DFT results

r2SCAN predicts that SrMgIn (P4/nmm) has a wavelength at the reflectance minimum of 420 nm and a reflectivity at the dip of 45 %.
r2SCAN predicts that Fe6PtRh (P4/mmm) has a wavelength at the reflectance minimum of 390 nm and a reflectivity at the dip of 52 %.
r2SCAN+rVV10 gives HfNbTe4 (P-3m1) a wavelength at the reflectance minimum of 480 nm and a reflectivity at the dip of 28 %.
r2SCAN gives Mg2NbRh3 (P4/mmm) a wavelength at the reflectance minimum of 600 nm and a reflectivity at the dip of 49 %.
r2SCAN gives DyGeTi (P4/nmm) a wavelength at the reflectance minimum of 720 nm and a reflectivity at the dip of 41 %.
r2SCAN predicts that GaIr2Mn4Si (P-4m2) has a wavelength at the reflectance minimum of 560 nm and a reflectivity at the dip of 49 %.
r2SCAN gives AuInLaPd (R3m) a wavelength at the reflectance minimum of 460 nm and a reflectivity at the dip of 34 %.
r2SCAN gives Au4GaGe (P4/mmm) a wavelength at the reflectance minimum of 460 nm and a reflectivity at the dip of 54 %.
r2SCAN gives Dy3Ga8Rh3 (Immm) a wavelength at the reflectance minimum of 480 nm and a reflectivity at the dip of 49 %.
r2SCAN predicts that Mn4TiV5 (P4/mmm) has a wavelength at the reflectance minimum of 580 nm and a reflectivity at the dip of 48 %.
r2SCAN gives AlGaYb (P63/mmc) a wavelength at the reflectance minimum of 740 nm and a reflectivity at the dip of 47 %.
r2SCAN predicts that In3Pd4Zr2 (P-3m1) has a wavelength at the reflectance minimum of 630 nm and a reflectivity at the dip of 44 %.
r2SCAN gives GaLi4Mg (P6/mmm) a wavelength at the reflectance minimum of 400 nm and a reflectivity at the dip of 35 %.
r2SCAN predicts that MgNi6Sn6 (P6/mmm) has a wavelength at the reflectance minimum of 400 nm and a reflectivity at the dip of 46 %.
r2SCAN predicts that Ca4Ni2CuC5 (C2/m) has a wavelength at the reflectance minimum of 470 nm and a reflectivity at the dip of 27 %.
r2SCAN gives AuBaZn2 (R3m) a wavelength at the reflectance minimum of 420 nm and a reflectivity at the dip of 26 %.